DFT results

Calculations on Y2Mg3Ag2 in C2/m with DFT (r2SCAN) yield an elastic tensor component C46 of 0.4 GPa.

With DFT (r2SCAN), we obtain for strontium gold silicide (SrAu6Si2) in P4/mmm, #123 an optical dielectric constant (real part, 633 nm) of -7.2 and an ε″(633 nm) of 18.

Calculations on Sb3SeCl7 in Cm, #8 with r2SCAN+rVV10 yield a ⟨q_Bader⟩(Sb) of 1.53 e, a ⟨q_Bader⟩(Se) of -0.59 e and a ⟨q_Bader⟩(Cl) of -0.57 e.

With DFT (r2SCAN), we obtain for chromium palladium selenide (CrPd5Se) in P4/mmm, #123 a formation energy per atom of -0.2 eV atom⁻¹.